At the DFT (r2SCAN) level, monoclinic La3SbBiAs [C2/c] (pressure: 1 GPa) shows a computed band gap of 0.00 eV.

At the PBEsol+D3 level, rhombohedral RbMgP3O6 [R3] shows a computed band gap of 3.99 eV.

According to HISS, rhombohedral Zr2Mo3Ir [R-3m] has a computed band gap of 0.00 eV.

At the hybrid DFT (HSE06) level, orthorhombic Ga2BN2P [Imm2] (+2% axial strain in the [001] direction) shows a computed band gap of 2.05 eV.

At the rVV10 level, rhombohedral Cu2SnBr6 [R-3] (pressure: 4 GPa) (remark: doubtful: the gap is so narrow that the bands may be crossed or inverted) shows a computed band gap of 0.03 eV.

At the PBE0 level, 2H-gallium monosulfide shows a computed band gap of 3.08 eV. Experimentally, it has a band gap of 2.5 eV.

At the rVV10 level, Si3C2Ge [I-4m2] (+3% biaxial strain in the (100) plane) shows a computed band gap of 0.00 eV.

According to hybrid DFT (HSE06), wurtzite beryllia [P6_3mc] (pressure: 4 GPa) has a computed band gap of 9.72 eV. When BeO (P63mc) at ambient pressure is measured, the band gap is 10.6 eV.

According to DD-r2SCANH, tetragonal lithium gallium oxide [I-42d] has a computed band gap of 6.59 eV. Experiment gives LiGaO2 (Pna21) a band gap of 5.2 eV.

According to DSH, tetragonal NaKSeO4 [I-4] has a computed band gap of 9.50 eV.

According to DFT (LDA), monoclinic AgInGeTe2S2 [C2] has a computed band gap of 0.81 eV.

At the hybrid DFT (HSE06) level, tetragonal PdPt2Al3 [P4/mmm] (in the unit cell of PdNi2Al3) shows a computed band gap of 0.00 eV.

At the HISS level, tetragonal WRh2Al [I4/mmm] shows a computed band gap of 0.00 eV.

According to HSEsol, tetragonal Mn2Pt3Cu [P4/mmm] has a computed band gap of 0.00 eV.

At the DFT (LDA) level, monoclinic SnCdS2 [Pm] (in the unit cell of SnGeS2) shows a computed band gap of 0.00 eV.

At the HSE03+SOC level, Hg5STe4 [R3m] shows a computed band gap of 0.00 eV.